Computed values

* Ru(0001) slab with H adatoms in threefold fcc sites at full monolayer coverage, surface Ru atom (bonded to 2 H and 9 Ru, and to C of the adsorbate; 0.1 Å above the adsorbate-free surface's top heavy atom; one of 3 alike) beside intact adsorbed CF, areal coverage of 0.99 per square nanometer: RPBE ΔSCF on r2SCAN+rVV10 geometries (remark: its lab check passed, but had no case like this; at best metastable, as a reacted form is lower; a bond of the surface opens) core-level Ru 3d5/2 binding energy (from the Fermi level, calibrated to one measured line) 279.81 eV, core-level Ru 3d5/2 binding-energy shift (relative to the substrate's own line) -0.18 eV
* HfO2(001) (monoclinic, clean surface), Ru atom (bonded to 7 C, and to O of the surface) of intact adsorbed Ru(EtCp)2, areal coverage of 0.95 per square nanometer: r2SCAN ΔSCF on r2SCAN+rVV10 geometries (remark: its lab check passed, but had no case like this; the surface is metastable, as it has a lower form; partly dissociated, with a bond stretched by over 18%; its calibration, in a metal, may not carry over; a bond of the surface opens; less sure for a transition metal in a compound) core-level Ru 3d5/2 binding energy (from the vacuum level of the adsorbate-free surface, calibrated to one measured line) 286.01 eV
* OH/H-terminated Ge(100)-(2×1) (one of each per dimer, all OH on the same side of the dimer row), Ru atom (in HO4Ru; bonded to 4 O) of reacted RuO4 (turned into HO4Ru (with H from the slab, on Ge)), areal coverage of 0.78 per square nanometer: r2SCAN ΔSCF on r2SCAN+rVV10 geometries (remark: its lab check passed, but had no case like this; its calibration, in a metal, may not carry over; other products may be lower; less sure, as electrons probably drifted into a level that the hole pulls down; less sure for a transition metal in a compound) core-level Ru 3d5/2 binding energy (from the vacuum level of the adsorbate-free surface, calibrated to one measured line) 287.23 eV